| formula | space group | system | method | calculated band gap [eV] |
|---|---|---|---|---|
| BaPbTe2 | R-3m | - | evGW0@r2SCAN | 2.4 |
| rhombohedral Pb$_4$HgSTe$_4$ | R3m, no. 160 | - | PBEsol | 0.5 |
| CsAgF5 | C2/m | - | HSE06 | 0.0 |
| Ta3V2W | Cmmm | on the lattice of Ta3Nb2W | HSE06 | 0.0 |
| tetragonal Zr$_4$CuAg | P4/mmm, no. 123 | keeping the Zr$_4$AuAg lattice | HSE06 | 0.0 |
| chalcopyrite GaAlN$_2$ | - | under biaxial strain of -1.5% in the (001) plane | DD-r2SCANH | 5.0 |
| monoclinic K$_3$Sc$_3$Se$_2$STe$_3$ | Cm, no. 8 | ε = +1.6% along [100], all other strain components zero | LDA | 0.8 |
| orthorhombic BeHg$_2$Te$_3$ | Cmc2$_1$, no. 36 | - | B1WC | 1.2 |
| tetragonal Na$_2$AlGaSe$_4$ | I$\bar{4}$2m, no. 121 | - | TM | 2.4 |
| BaPt3Cu2 | P6/mmm | - | LAK | 0.0 |
| orthorhombic SrNbO$_3$ | Imma, no. 74 | - | HISS | 0.0 |
| monoclinic LiAuF$_4$ | C2/m, no. 12 | - | rSCAN | 2.5 |